Calculations on Al(N(CH3)2)2Br adsorbed on a (110)-oriented, aluminum-terminated Al3Ta substrate with rev-vdW-DF2 yield a minimum adsorbate–surface Al–Ta distance of 2.81 Å, a shortest bond from adsorbate Al to surface Al of 2.84 Å, a minimum adsorbate–surface N–Al distance of 2.02 Å, an Al–Br bond length in the adsorbate of 2.39 Å, an Al–N bond length in the adsorbate of 2.02 Å and a C–N bond length in the adsorbate of 1.48 Å.